Crystal	Case	Method	Remark	Log10 of the uptake rate on Ru(0001) over that on AlN (150 °C)	Log10 of the uptake rate on Ru(0001) over that on AlN (250 °C)	Log10 of the uptake rate on Ru(0001) over that on AlN (350 °C)
bare Ru(0001) versus AlN(0001), with NH2 on three in four of the top Al atoms and NH3 on the rest	initial uptake of tricarbonyl(trimethylenemethane)ruthenium after the inhibitor aniline (100 Pa; a layer with a one-molecule gap in each cell wherever it stays), precursor at 10 Pa	transition-state theory on r2SCAN+rVV10 (no better than guessing on published processes)	this method missed its lab check on sticking probabilities; first steps on ideal surfaces, not a film's selectivity; this approach missed its lab check on selectivity; uptake on AlN may be too low; uptake on Ru(0001) may be too high	19.8	16.8	14.6